Simulation summary

(101)-oriented triclinic Na2Li2Sr2CaSi2N6 surface (No. 1); r²SCAN (remark: may be polar); surface energy: 0.95 J/m²
Sr3As4Te3 (P2/c); r2SCAN+rVV10; energy of formation: -1.20 eV per atom
monoclinic Hf11Nb5N16 (No. 8), neutral vacant N site, N-rich; r²SCAN; defect formation energy: 2.58 eV
(001)-oriented monoclinic Ca23PdSn4O32 surface (No. 10); r²SCAN; surface energy: 0.73 J/m²
tetragonal GaZrCl (No. 129); r²SCAN; volume: 20.0 Å³ per atom
tetragonal NaLa5S8 (No. 82); HSE06; calculated least direct gap: 2.82 eV
triclinic ordered Sn1.5Si0.5O6P (No. 1); r²SCAN; depth of the self-trapped electron's level: 3.20 eV; electron self-trapping energy: 1.35 eV; depth of the level of an electron self-trapped on Sn: 3.20 eV
(100)-oriented Ruddlesden-Popper Ca4Ti3O10 surface; r²SCAN; surface energy: 1.04 J/m²
(0001)-oriented hexagonal NaZr3O2N2 surface (No. 194); r²SCAN; work function: 2.97 eV
(112)-oriented orthorhombic WNiB surface (No. 62), treated as non-magnetic; r²SCAN; surface energy: 3.12 J/m²
monoclinic Zn24Se6S17 (No. 6); G0W0 with spin-orbit coupling; calculated band gap: 2.88 eV
MnPt12Sn3 (P4/mmm); r²SCAN (remark: the magnetic order is undecided); net moment: 0.33 μB per atom